DFT results

According to HSE06, GaAlTeO6 (P-31c) has a volume of 9.9 Å³/atom.
At the r2SCAN level, BaSrCrMoO6 (F-43m) shows a volume of 12.4 Å³/atom.
According to r2SCAN, Mg₅Al₆O₁₄ (R3, No. 146) has a calculated band gap of 5.83 eV.
At the TASK level, In₄As₂Se₉ (P31m, No. 157) shows a calculated band gap of 0.73 eV.
According to PBEsol, ScAlSi (Cmcm, No. 63) has a density of 3.25 g/cm³, an energy above competing phases of 113 meV/atom and a states at Fermi level of 0.38 per eV per atom.
According to r2SCAN+U, ZrWO₄ (C2/m, No. 12) has a density of 7.62 g/cm³.
According to r2SCAN+rVV10, the (01-11) surface of Li3YSb2 (P-3m1) has a surface energy of 0.67 J/m2.
According to r2SCAN+D4, Y₂HPO₂ (Cmcm, No. 63) has a magnetic moment of 0.00 μB/atom.
At the r2SCAN+rVV10 level, an AgGaAl₂(101̄1) slab (R3̄m, No. 166) shows a surface energy of 0.92 J/m2.
At the r2SCAN+rVV10 level, a Tl₃AsS₃(101̄1) slab (R3m, No. 160) shows a surface energy of 0.27 J/m2.
According to r2SCAN, Ba₃Y₄O₉ (R32, No. 155) has a shear modulus of 50 GPa and a Young's modulus of 131 GPa.
At the r2SCAN+rVV10 level, CdGaAsSe (R3m, No. 160) shows a formation energy of -0.54 eV/atom.
At the r2SCAN level, Au3Hg (P-3m1) shows a root-mean-square Fermi velocity of 12.94 10⁵ m/s, a plasma frequency along a of 7.45 eV, a plasma frequency along b of 7.45 eV and a plasma frequency along c of 8.28 eV.
According to PBE0, ordered CaZr₀.₂₅Ti₀.₇₅SiO₅ (P1̄, No. 2) has a calculated band gap with spin-orbit coupling of 5.69 eV and a density of 3.64 g/cm³.
According to r2SCAN+U, Co2MnGa2O8 (C2/m) has a density of 5.51 g/cm³ and an energy above competing phases of 37 meV/atom.
According to HSE06, TlIn₃S₃ (Pnnm, No. 58) has a calculated least direct gap of 1.44 eV.
At the r2SCAN, from the Fermi surface level, ordered Ta₁.₅Nb₁.₅Te₄ (P6̄, No. 174) shows a mean plasma frequency of 1.79 eV.
According to r2SCAN, a Cs₈Ag₃(0001) slab (P3̄m1, No. 164) has a surface energy of 0.06 J/m2.
At the r2SCAN level, Li₂ScAg₁₁B₄ (P3̄m1, No. 164) shows a calculated band gap of 0.00 eV.
According to r2SCAN+rVV10, Bi₄PdTe₃ (R3m, No. 160) has a bulk modulus of 46 GPa.
According to r2SCAN, of the electrons alone, at long wavelengths, ScNbO₄ (I4₁md, No. 109) has a birefringence of 0.069 and a refractive index of 2.281.
According to r2SCAN, Mg2NiCu3 (R-3m) has a formation energy of -0.14 eV/atom.
At the r2SCAN+rVV10 level, CuCdSnGeSiAs₅ (P1, No. 1) shows a shear modulus of 36 GPa and a Young's modulus of 91 GPa.
At the r2SCAN level, Ba₂ReO₅ (Pnma, No. 62) shows a largest atomic moment of 0.32 μB, a magnetisation of 0.00 T and a lead of parallel spins over the best other order of -33 meV per magnetic atom.